LiRuP (P4/nmm, tetragonal) / DFT (PBEsol) / logarithmic mean energy of the phonons that couple 19.5 meV / product of λ and the phonons' mean square energy 175 meV²